1. α-Al2O3, F on the O site, net charge -1, off-centre F in the optimised geometry, akin to an interstitial with an adjacent vacancy: DFT-PBEsol on-site force constant of F along the softest direction 7.5 eV/Å², on-site IFC of F (intermediate axis) 9.1 eV/Å², on-site spring constant k_max of fluorine in the direction of greatest stiffness 18.9 eV/Å²
2. zinc-blende AlAs (F-43m), F on As's site, neutral, F relaxed off the site, like an interstitial beside a vacancy: DFT-PBEsol on-site force constant of F along the softest direction 2.0 eV/Å², on-site IFC of F (intermediate axis) 2.6 eV/Å², on-site spring constant k_max of fluorine in the direction of greatest stiffness 9.0 eV/Å²